Calculated properties

intermetallic Y2Ir2Cu in Immm, -4.5% uniaxial strain along [010], other dimensions held; r2SCAN; mean nearest-neighbor separation 2.655 Å; shortest center-to-vertex distance in the Y coordination polyhedron 2.829 Å; maximum first-shell Y–neighbour separation r_max 3.511 Å
rock-salt NbC in Fm-3m, +3.6% shear strain between [110] and [001]; r2SCAN; mean nearest-neighbor separation 2.241 Å; shortest center-to-vertex distance in the C coordination polyhedron 2.241 Å; maximum first-shell C–neighbour separation r_max 2.241 Å
Na2SrGeBr6 in R3, on the lattice of Na2SrSnBr6; HSE06; mean nearest-neighbor separation 2.910 Å; avg. NN distance at the Ge site (6 neighbors) 2.869 Å
intermetallic Sr2Pt3Sn in R-3m, on the lattice of Sr2Rh3Sn; r2SCAN; mean nearest-neighbor separation 2.853 Å; avg. NN distance at the Pt site (12 neighbors) 3.040 Å